| Compound | System | Functional | Remark | Result |
|---|---|---|---|---|
| TMS-functionalized α-cristobalite SiO2(101) with 2.4 O-TMS and 2.4 OH per nm² | - | r2SCAN ΔSCF on r2SCAN+rVV10 geometries | its lab check passed, but had no case like this; one of several forms of this termination | Si 2p3/2 binding energy (interior line, about 7 Å deep, referenced to the vacuum level, calibrated to one measured line) 107.84 eV; O 1s binding energy (interior line, about 7 Å deep, referenced to the vacuum level, calibrated to one measured line) 537.27 eV |
| unpassivated silicon (100) in the p(2×2) tilted-dimer structure | surface Si atom (bonded to 3 Si, and to Cl of the adsorbate; 0.3 Å below the adsorbate-free surface's top heavy atom; one of 4 alike) beside reacted SnCl4 (split into Cl2Sn (on Si) and 2 × Cl (on Si)), coverage 0.85 per nm² | HSE06 ΔSCF on r2SCAN+rVV10 geometries | its lab check passed, but had no case like this; other products may be lower | Si 2p3/2 binding energy (referenced to the vacuum level of the adsorbate-free surface, calibrated to one measured line) 105.20 eV; Si 2p3/2 relative binding energy (substrate line set to zero) 0.91 eV |